Simulation summary

Task: estimate the r²SCAN+rVV10 result for BP3O6N2 (C2).
Answer: rigidity modulus 76 GPa and tensile modulus 154 GPa

Q: What does GGA-PBEsol give for Sc<sub>2</sub>Fe<sub>3</sub>Si (10-11) (P6<sub>3</sub>/mmc)?
A: The E<sub>surf</sub> is 2.3 J m⁻².

Q: What does r²SCAN give for TiNbVSn (P4/nmm)?
A: The E<sub>f</sub> is -0.3 eV atom⁻¹.

Q: What does HSE give for Ca<sub>5</sub>(BO<sub>3</sub>)<sub>3</sub>F (Cm)?
A: The theoretical band gap is 6.0 eV.

Q: What does r²SCAN+rVV10 give for Y<sub>2</sub>PtSe<sub>4</sub> (P2<sub>1</sub>2<sub>1</sub>2<sub>1</sub>)?
A: The E<sub>f</sub> is -1.5 eV atom⁻¹.

Task: estimate the r²SCAN+DMFT at 600 K with a fixed double counting, paramagnetic result for TiCrRuSi (F-43m) (double counting: fixed, bands: r2scan, kelvin: 600).
Answer: PM-state E<sub>gap</sub> (DMFT) 0.0 eV, maximum persistent local moment μ<sub>loc</sub> (one Cartesian component, paramagnetic DMFT) 1.73 μB and largest single-axis instantaneous local moment from dynamical mean-field theory 2.45 μB

Task: estimate the r²SCAN+rVV10 result for AgHgSe<sub>2</sub> (R-3m).
Answer: density 8.96 g/cm3, cohesion energy 2.42 eV atom⁻¹ and D(E<sub>F</sub>) 0.512 per eV per atom

Q: What does r²SCAN give for Ba3Y2P4 (C2/c)?
A: The atomic volume is 33 Å^3/atom.

Task: estimate the r²SCAN+U result for MnInMoO<sub>4</sub> (Imma).
Answer: rigidity modulus 41 GPa and tensile modulus 115 GPa

Task: estimate the r²SCAN+U result for Ni2Ga2O5 (Pmma).
Answer: total magnetic moment per atom 0.0 μB per atom

Task: estimate the r²SCAN result for Ti<sub>4</sub>CoIr (Cmmm) (remark: the magnetic order is undecided).
Answer: maximum local magnetic moment 1.40 μB, magnetization 0.00 T, unsigned degree of spin polarisation at E<sub>F</sub> 0.00 % and energy of the lowest non-ferromagnetic order relative to the ferromagnetic state -2 meV per magnetic atom

Q: What does HSE give for NiTh<sub>2</sub>SnF<sub>4</sub> (R3m)?
A: The E (HSE06) is 114 GPa, the elastic shear modulus μ at the HSE06 level is 42 GPa, the HSE06 bulk modulus is 119 GPa and the Z<sub>ac</sub> is 40.5 MRayl.

Q: What does r²SCAN give for α-NaFeO2-type SrHfN<sub>2</sub> (R-3m)?
A: The atomic volume is 14 Å^3/atom.

Q: What does HSE give for CsRb<sub>2</sub>Au<sub>3</sub>Bi<sub>2</sub> (R-3m)?
A: The theoretical band gap is 1.5 eV.

Task: estimate the r²SCAN result for MgNiH<sub>2</sub> (P4/mmm).
Answer: atomic volume 8 Å^3/atom

Q: What does r²SCAN give for PdGa4O8 (C2/m)?
A: The density is 5.87 g/cm3 and the cohesion energy is 4.64 eV atom⁻¹.

Q: What does r²SCAN+U give for Cs<sub>23</sub>Ti<sub>12</sub>O<sub>35</sub> (P1)?
A: The theoretical band gap is 2.2 eV.

Q: What does r²SCAN give for Zn2InN (P1)?
A: The E<sub>f</sub> is 0.0 eV atom⁻¹.

Task: estimate the r²SCAN result for Tc<sub>2</sub>Al (I4/mmm).
Answer: B<sub>0</sub> 244 GPa

Task: estimate the HSE result for K<sub>2</sub>TlBi<sub>2</sub>F<sub>10</sub> (P4/m).
Answer: theoretical minimum vertical gap between the valence and conduction bands 3.37 eV and theoretical band gap with SOC 3.21 eV

Task: estimate the r²SCAN result for η-Nb3Fe3N (Fd-3m).
Answer: density 8.16 g/cm3, energy relative to competing phases -16 meV atom⁻¹, cohesion energy 5.92 eV atom⁻¹ and D(E<sub>F</sub>) 0.43 per eV per atom

Task: estimate the r²SCAN result for the (01-18) surface of HfCo3 (R-3m).
Answer: E<sub>surf</sub> 2.4 J m⁻²

Q: What does r²SCAN+U give for NiRuO3(OH) (Pm)?
A: The maximum local magnetic moment is 1.57 μB, the magnetization is 0.18 T, the unsigned degree of spin polarisation at E<sub>F</sub> is 3 % and the energy of the lowest non-ferromagnetic order relative to the ferromagnetic state is -150 meV per magnetic atom.

Task: estimate the the RPA on formation and cohesion (on r²SCAN's orbitals) result for B2AsP (I-42d) (remark: from grey As).
Answer: ACFDT-RPA formation energy -0.33 eV atom⁻¹

Task: estimate the derived from diffusion Monte Carlo on cohesion (with LDA's fixed nodes) and from the RPA on formation and cohesion (on r²SCAN's orbitals) result for Al<sub>2</sub>SiSe (I-42d).
Answer: RPA underestimation of the cohesive energy 0.18 eV atom⁻¹

Q: What does r²SCAN give for MgNi<sub>3</sub>P<sub>2</sub> (Pmmn)?
A: The rigidity modulus is 44 GPa and the tensile modulus is 121 GPa.

Q: What does r²SCAN+rVV10 give for GeSeS (Cc)?
A: The theoretical minimum vertical gap between the valence and conduction bands is 2.20 eV.

Q: What does the learned potential PET-MAD, at its own relaxed structure and not DFT's give for YRhS<sub>3</sub> (Pnma)?
A: The V<sub>0</sub> (MLIP-relaxed structure) is 18.13 Å^3/atom, the MLIP formation energy (MLIP-relaxed structures) is -1.502 eV atom⁻¹ and the ΔE<sub>MLIP</sub> vs. competing phases (all phases MLIP-relaxed) is 22 meV atom⁻¹.

Q: What does r²SCAN+rVV10 give for BiNbSb2Te6 (C2/m)?
A: The E<sub>f</sub> is -0.2 eV atom⁻¹.

Q: What does r²SCAN give for LaFe<sub>5</sub>P<sub>3</sub> (Cmcm)?
A: The maximum local magnetic moment is 2.58 μB, the magnetization is 1.12 T, the unsigned degree of spin polarisation at E<sub>F</sub> is 17 % and the energy of the lowest non-ferromagnetic order relative to the ferromagnetic state is 7 meV per magnetic atom.

Q: What does diffusion Monte Carlo on cohesion (with LDA's fixed nodes) give for Ca2SBr2 (R-3m)?
A: The DMC atomization energy per atom is 4.31 eV atom⁻¹.

Q: What does r²SCAN+rVV10 give for ScVTe<sub>2</sub> (10-11) (P-3m1)?
A: The E<sub>surf</sub> is 0.6 J m⁻².